Simulation summary

We ran r2SCAN+rVV10 on monoclinic ZrO$_{2}$ (P21/c) with uncompensated O vacancies on 3.12% of O sites (clamping: polar-phase (111) plane at 0% biaxial strain, orientation: lowest in energy for this phase, cell: Zr$_{32}$O$_{62}$) (remark: the monoclinic phase is strongly distorted) and found that its mean Born effective charge on Zr atoms is 5.25 e and its mean Born effective charge on O atoms is -2.71 e.

We ran B2GP-PLYP-D3(BJ)//ωB97X-D3(BJ) on the reaction Ir(OH)$_{2}$(g) + e⁻ → Ir(OH)(g) + OH⁻(g) (remark: not checked against measurements; a ground state's spin is unsure) and found that its thermochemical reaction threshold ΔE(0 K) is 2.17 eV.

We ran scalar-relativistic r2SCAN on an isolated pair of neutral P and Mn atoms (lowest electronic state found) and found that its HOMO energy at 1.8 Å is -4.39 eV and its HOMO energy at 2 Å is -4.43 eV.

When the reaction O-H* + SiH2(NHtBu)2 → O-SiH(NHtBu)2* + H2 (first ligand exchange) on OH-terminated amorphous SiO$_{2}$ (4.1 OH nm⁻²) (A$_{cell}$ = 1.45 nm²) is calculated with r2SCAN+rVV10 (remark: one patch of a glass that a learned potential made), the H-H distance at the transition state (a bond that the reaction forms) is 1.17 Å, the TS bond length of the new Si-O bond is 1.90 Å, the TS bond length of the scissile O-H bond is 1.11 Å, the TS bond length of the scissile Si-H bond is 1.68 Å and the lower bound on the magnitude of the unstable-mode frequency at the transition state is 998 1/cm.

When trigonal intermetallic Ni$_{2}$In$_{3}$ (space group P-3m1) ((10-11) single crystal, in-plane transport perpendicular to [-12-10], fully diffuse surface scattering (p = 0)) is calculated with r2SCAN + a Boltzmann size-effect model (remark: not checked against measurements; its bulk resistivity comes from a calculation that missed its lab check), the ρ$_{film}$ (5 nm, 295 K) is 29.8 μΩ cm, the ρ$_{film}$ (10 nm, 295 K) is 19.7 μΩ cm and the ρ$_{film}$ (20 nm, 295 K) is 14.2 μΩ cm.

We ran DD-RSH-CAM on a boron-for-barium substitution in tetragonal BaTiO$_{3}$ (space group P4mm) (remark: the perfect host is probably unstable at 0 K; this method missed its lab check) and found that its trap level E$_{t}$ − E$_{v}$ (+/0) is 3.67 eV and its trap depth E$_{c}$ − E$_{t}$ (+/0) is 0.69 eV.

When the gas-phase ion-pair formation e⁻ + MoEtCl4 → MoCl4⁻ + C2H5⁺ + e⁻ is calculated with B2GP-PLYP-D3(BJ)//ωB97X-D3(BJ) (remark: not checked against measurements), the thermochemical reaction threshold ΔE(0 K) is 6.49 eV.

When a lead-for-gallium substitution in wurtzite GaN (minimum-energy configuration at every charge state) is calculated with hybrid DFT (HSE06) (remark: not checked against measurements), the change in defect formation energy at -1.5% volumetric strain under hydrostatic deformation, charge state 0 is 249 meV, the change in defect formation energy at +1.5% volumetric strain under hydrostatic deformation, charge state 0 is -243 meV, the change in defect formation energy at -2% biaxial strain in the (001) plane for charge state 0 is 463 meV, the change in defect formation energy at +2% biaxial strain in the (001) plane for charge state 0 is -483 meV, the ΔE^f (q = 0, σ ∥ [100], ε = -1%) is 78 meV and the ΔE^f (q = 0, σ ∥ [100], ε = +1%) is -83 meV.

When substitutional N at the O site in a-InGaZnO with In:Ga:Zn = 2:2:1 (in place of an O atom that had three In neighbors at 2.04, 2.06 and 2.07 Å, Fermi level at the bottom of the conduction band, with 1/2 N$_{2}$ and 1/2 O$_{2}$ as references) is calculated with HISS (remark: a learned potential made the glass; not checked against measurements, and a related check on crystals missed; one site in one model), the energy of formation for charge state +1 is 6.46 eV and the energy of formation for charge state -1 is 3.57 eV.

When the third transition state in the aqueous cleavage of the Si-N bond of Si(NH2)2F-NHSiH3 (a cluster model of silicon nitride) by HF with acetic acid (3 further explicit waters, etchant at 1 mol/L, its parts already together, associative path; at this point: Si-O forms) is calculated with ωB97M-V/SMD//B3LYP-D4, the WBI of the Si–N bond to the leaving group is 0.78, the IAO atomic charge at the Si centre is 1.90 e, the IAO charge q(N) of the leaving atom is -1.20 e and the Si-O WBO (bond being formed) is 0.07.

When the gas-phase dissociative electron attachment e⁻ + CuCp(N2) → Cu(N2)⁻ + Cp is calculated with ωB97M-V//ωB97X-D3(BJ) (remark: not checked against measurements), the thermochemical reaction threshold ΔE(0 K) is 2.18 eV.

When HCO/CoSi(100) with mixed Co/Si termination is calculated with optB88-vdW//rev-vdW-DF2 (remark: the same calculation in rev-vdW-DF2 missed its lab check; some starts fell apart, so it may be short-lived), the formation energy (gas-phase references: CH$_{4}$, H$_{2}$O, H$_{2}$) is 1.16 eV.

We ran r2SCAN+rVV10//rev-vdW-DF2 on the reaction Pt(CH3)2(CO)2(g) + SiH3CH3(g) → PtSi(s) + 2 CO(g) + 3/2 H2(g) + 3 CH3(g) (remark: this method missed its lab check, putting depositions too far uphill) and found that its electronic energy change of the reaction, ΔE is 4.37 eV, its thermodynamic driving force as ΔG of reaction at 200 °C, each gas at 1 bar is 1.05 eV, its thermodynamic driving force as ΔG of reaction at 300 °C, each gas at 1 bar is 0.46 eV and its thermodynamic driving force as ΔG of reaction at 400 °C, each gas at 1 bar is -0.13 eV.

We ran r2SCAN molecular dynamics on the recoil ejection of SiF from the surface of chlorine-terminated silicon (111) surface (one Cl per topmost atom) after replacing 7.8 chlorine atoms per square nanometer with fluorine (COM kick to SiF along the outward normal, E$_{recoil}$ = 7.584 eV, 3 Si-Si bonds to slab, group's Si at depth 1.61 Å from topmost atom, A$_{cell}$ = 1.15 nm², T = 0 K, one run) and found that its change in SiF height from 0 to 9.47 fs is 0.52 Å, its change in SiF height from 0 to 20.12 fs is 1.03 Å, its change in SiF height from 0 to 33.9 fs is 1.54 Å, its change in SiF height from 0 to 50.61 fs is 2.03 Å, its change in SiF height from 0 to 69.39 fs is 2.52 Å and its change in SiF height from 0 to 92.28 fs is 3.03 Å.

We ran PBE0-D3(BJ)/SMD//B3LYP-D4 on Ti-O bond scission in Ti(OH)$_{3}$-OSi(OH)$_{3}$ (Ti silicate cluster model) by H$_{2}$O$_{2}$ in water without O-O bond cleavage (microsolvated by 3 additional H2O, etchant at 1 M, associative route (new group binds the metal first), not the lowest identified) (remark: this method missed its lab check; the metal has fewer neighbors than in many solids, so may react far more easily than its film; the metal may hold too few waters; ωB97M-V's barriers on metals are below measured ones; forms with a further bridge, which can be much lower, were left out) and found that its ΔG‡(25 °C, largest rise from reactants or any earlier minimum) is 54.1 kJ/mol.

When W on Hf's site in HfZrO4 (space group P-1) (an ordered alloy) is calculated with DFT (r2SCAN) (remark: the spin is unsure), the local magnetic moment on the W atom in charge state 0, within its PAW sphere is 1.64 Bohr magnetons and the local magnetic moment on the W atom in charge state -1, within its PAW sphere is 0.94 Bohr magnetons.